Simulation summary

| formula | symmetry | case | theory | calculated band gap [eV] |
|---|---|---|---|---|
| Mg4Pt2PdAu (10-10) surface | #166 | 5.2 Å film | HSE06 | 0.0 |
| ZrGa2Al | I-4m2 | - | HISS | 0.0 |
| Mo3Cr (110) surface | #123 | 8.7 Å film | vdW-DF3-opt2 | 0.0 |
| CaFeIrP2 (100) surface | #119 | 5.8 Å film | HSE06 | 0.0 |
| Zr2InN | #166 | - | PBEsol | 0.0 |
| Hf3Zr2C2N3 (110) surface | #107 | 6.8 Å film | r²SCAN+SOC | 0.0 |
| Al2GeTe | I-42d | (110) surface, 19.0 Å film | HSE06 | 1.1 |
| LaPt2PdSi2 | #164 | - | HSE06 | 0.0 |
| Ga2Al3BAs6 | Cm | - | B3LYP | 1.8 |
| HfZrBiSb (11-20) surface | #164 | 10.3 Å film | PBEsol | 0.0 |
| Ti2VN3 (010) surface | #11 | 7.4 Å film | PBEsol | 0.0 |
| CuPtBiS3 (001) surface | #19 | 12.5 Å film | HISS | 1.9 |
| CaSn4Se6 | - | thin (100)-oriented layer, about 9 Å thick (on the ordered crystal's own axes), with S for the outermost Se | HSE06 | 0.0 |
| ordered KIrTe0.5Se1.5 | #8 | - | HSE06 | 1.9 |
| ZnAlAsSe (11-20) surface | #160 | 6.0 Å film | HSE12s | 1.7 |
| MgSc2Hf | R-3m | - | r²SCAN+SOC | 0.0 |